DFT results

[PBE0-D3(BJ)//ωB97X-D3(BJ)] gas-phase dissociative ionization e⁻ + HfCp(OH) → HfCp + OH⁺ + 2 e⁻ (remark: not checked against measurements): 0 K thermochemical threshold energy = 18.57 eV